crystal; system; functional; remark; overall ΔE per removed atom [eV]
5-fold site on the GaF3(01-12) surface; reaction Ga* + 3 F* + 2 CH3SH(g) → Ga vacancy + GaF(SCH3)2(g) + 2 HF(g) at a top Ga atom (originally bonded to 5 F), 2.01 nm² cell; HSE06-D3(BJ)//r2SCAN+rVV10; r2SCAN+rVV10 missed its lab check on which materials etch; 3.69